First-principles data

HSE06 on r2SCAN geometries gives an O atom (bonded to 2 Ga and 1 Zn; 2.58 Å from the defect) at an O vacancy (charge +2; the missing O was bonded to 1 Ga and 2 Zn; nearest metals Zn at 1.9 Å, Zn at 2.0 Å, Ga at 2.2 Å, Zn at 3.3 Å and Ga at 3.5 Å) in amorphous InGaZnO4 of low density (5.24 g/cm³) (remark: such values missed their lab check; a learned potential made the glass) an oxygen-17 quadrupolar coupling C_Q of -5.24 MHz.